Formula, System, Functional, Remark, Excess s-electron population in the atomic sphere over that of the same atom in the absence of the defect
amorphous InGaZnO4 (cooled at 3 K/ps), "In atom (with a share of the trapped electrons; neighbours O at 2.07, 2.15, 2.25 and 2.35 Å; nearest metal In at 2.80 Å; 2.66 Å from the defect) at interstitial H (charge -1; as a hydroxyl; nearest metals Ga at 2.4 Å, Ga at 2.5 Å, Zn at 2.5 Å, Ga at 2.6 Å and In at 2.7 Å)", r2SCAN, "a learned potential made the glass; metals trap two of the electrons, and in HSE06 such forms are almost never as stable as charge +1; includes a lasting rearrangement of the glass", 0.15